[r2SCAN+rVV10] Rb₂BaNpTe₄ (rubidium barium neptunium telluride) (space group P2/m, no. 10): volume per atom = 41 Å^3/atom